Simulation summary

Formula & Case & Functional & Remark & Result \\
\hline
O_i near the interfaces of the HfO$_{2}$/SiO$_{2}$/Si(110) stack & 0.7 Å into the amorphous SiO2 from interface 1, the upper (110) face of Si against SiO2, bonded to 2 Si at charge 0, bonded to 2 Si at charge -2 & HSE06 & one site in one model; one charge is only metastable; its rebonding leaves an atom further out short of a bond; the defect moves or rebonds away from this site; its depth differs with its charge; this method missed its lab check & Fermi energy relative to the Si VBM at which charge states 0 and -2 are equally stable 2.57 eV; separation of the Si conduction-band bottom from the 0/-2 charge-state transition level, E$_{CBM}$ − ε -1.44 eV; ε(0/-2) − E$_{VBM}$, a-SiO$_{2}$ 6.13 eV; CTL (0/-2) depth below the a-SiO$_{2}$ CBM 1.34 eV; ε(0/-2) − E$_{VBM}$, a-HfO$_{2}$ 5.42 eV; CTL (0/-2) depth below the a-HfO$_{2}$ CBM 0.13 eV \\
interstitial oxygen near the interface between SiO$_{2}$ and Si(111) & 0.6 Å into the Si from interface 1, bonded to 2 Si at charge 0, bonded to 2 Si at charge -2 & HISS & one site in one model; one charge is only metastable; its depth differs with its charge; the same calculation in HSE06 missed its lab check & Fermi energy relative to the Si VBM at which charge states 0 and -2 are equally stable 2.83 eV \\